Computed values

compound & symmetry & system & theory & remark & result \\
\hline
AlIr₃Sc₂ & P3̄m1 & (0001) facet & DFT-r2SCAN & - & work function Φ 3.6 eV \\
ZnGd & Pm3̄m & - & DFT-r2SCAN & - & E_f -0.3 eV atom⁻¹ \\
Cd4Te3Se & P-43m & - & HSE06 with spin-orbit coupling where it matters, averaged at 300 K, over all directions & - & average hole effective mass (HSE06) 0.57 m_0 \\
CoSb2-type iridium pernitride & - & copper interstitial defect (Cuᵢ) & DFT-r2SCAN & - & ΔV_rel(Cu_i) 14.8 Å3; ΔM_tot of the cell on adding one Cu atom 0.00 Bohr magnetons \\
ordered TiGe₀.₂₅Si₁.₇₅ & I2₁2₁2₁ & hydrogen interstitial defect (Hᵢ) & DFT-r2SCAN & - & interstitial hydrogen binding energy -0.48 eV; ΔV_rel(H_i) 2.3 Å3; ΔM_tot of the cell on adding one H atom 0.00 Bohr magnetons \\
Zn3FeSn4P16O48 & P2 & - & DFT-r2SCAN & - & bulk modulus K 22 GPa \\
BeZnO₂ & Pna2₁ & (100) facet & the study of adsorption in HSE06 (starting from r2SCAN's structures) & - & hybrid-DFT (HSE06) adsorption energy for *H 0.53 eV \\
Ga₂HgSe₂ & R3̄m & - & r2SCAN+D4 & - & mean atomic volume 27 Å³/atom \\
Sr4AlSn5O16 & Cm & - & DFT-r2SCAN & the magnetic order is undecided & largest atom-resolved magnetic moment 0.42 Bohr magnetons; saturation magnetisation μ_0M_s 0.03 T; energy by which FM order is favored over the best competing order 0.0 meV per magnetic atom \\
Bi₂CaBa₂ & Cmc2₁ & bismuth self-interstitial (Biᵢ) & the study of a defect in DD-RSH-CAM (with r2SCAN+rVV10's lattice and size correction) & - & depth of the defect donor level below the conduction band edge (DD-RSH-CAM functional) 0.68 eV; defect acceptor ionization energy EA − EV from DD-RSH-CAM 0.79 eV; distance of the deepest charge transition level from the closer band edge, calculated with DD-RSH-CAM 0.68 eV \\
HfRhBi & F-43m & (100) surface & the study of adsorption in HSE06 (starting from r2SCAN's structures) & - & hybrid-DFT (HSE06) adsorption energy for *H -0.28 eV; adsorption energy E_ads of CO calculated with the HSE06 hybrid functional -1.529 eV; HSE06-calculated ΔE_H* − ΔE_CO* 1.25 eV \\
Mg4Sb2O9 & P-3c1 & (0001) surface & DFT-r2SCAN & - & E_surf 1.2 J m-2 \\
SnSc₄Te₄ & C2/m & - & r2SCAN+rVV10 & - & bulk modulus K 48 GPa \\
GdHBrF & R3̄m & - & r2SCAN+rVV10 & - & bulk modulus K 40 GPa \\
GaZn₃Zr₂ & Fmmm & - & DFT-r2SCAN & - & formation energy E_f of the most favorable swap defect between two different elements 0.03 eV \\
Cs3As2Cl9 & P-3m1 & - & r2SCAN+rVV10 & - & net magnetization 0.0 Bohr magnetons per atom \\
AgBaLi₃ & P2₁/m & compare: mixture & DFT (LDA) & - & volume in the local-density approximation 24.55 Å³/atom; formation energy in the local density approximation -0.083 eV atom⁻¹; largest magnetic moment on any atom from DFT-LDA 0.00 Bohr magnetons \\
stannite copper magnesium tin sulfide & - & (110) facet & DFT-r2SCAN & on (110), next to Cu & r2SCAN H₂(g) dissociative chemisorption barrier 0.816 eV; ΔE‡_diss(H₂*, r²SCAN) 0.97 eV; transition-state (TS) energy for H₂ splitting at the r2SCAN level 0.82 eV \\
Ti10Ge3As3 & P-62m & - & r2SCAN+rVV10 & - & bulk modulus K 141 GPa \\
SnZnP₂O₇ & P1̄ & - & DFT-HSE06 & - & mean atomic volume 15 Å³/atom \\
Hf₂N₂S & P3̄m1 & (0001) facet & DFT-r2SCAN & - & VBM depth below vacuum 6.8 eV \\
Mo₂MgO₄ & I4̄m2 & - & DFT-r2SCAN & - & calculated smallest direct gap 1.01 eV; calculated band gap in the presence of spin-orbit coupling 0.76 eV \\
SnSr₂Se₄ & Ama2 & - & DFT-r2SCAN & - & G 15 GPa; Young's modulus 38 GPa \\
AlZn₂AgTe₄ & I4̄ & - & DFT-HSE06 & - & calculated bandgap 1.9 eV \\
rock salt gadolinium bismuthide & - & - & DFT-r2SCAN & - & net magnetization 0.0 Bohr magnetons per atom \\
Zr₈Hf₇RhO₃₂ & P1 & - & DFT-HSE06 & - & calculated bandgap 2.2 eV \\
Ba2Pt2In & C2/c & - & DFT-r2SCAN & - & density ρ 9.37 g/cm^3; energy relative to competing phases 5 meV atom⁻¹; cohesive energy 4.41 eV atom⁻¹; DOS at EF 0.30 per eV per atom \\
Pd₅Mg₂Th & I4/mmm & - & DFT-r2SCAN & - & density ρ 9.86 g/cm^3; energy relative to competing phases 23 meV atom⁻¹; cohesive energy 4.54 eV atom⁻¹; DOS at EF 0.26 per eV per atom \\
Co₂Sc₇Te₂ & Imm2 & - & DFT-r2SCAN & - & G 34 GPa; Young's modulus 88 GPa \\
PtSrSi₃ & I4mm & - & DFT-r2SCAN & - & average formation energy E_f for a vacancy set 1.51 eV \\
Ta₇S₁₂ & C2/m & - & r2SCAN+D4 & - & E_f -1.2 eV atom⁻¹ \\
SnGe₄Te₄Se & R3m & - & r2SCAN+rVV10 & - & mean atomic volume 27 Å³/atom \\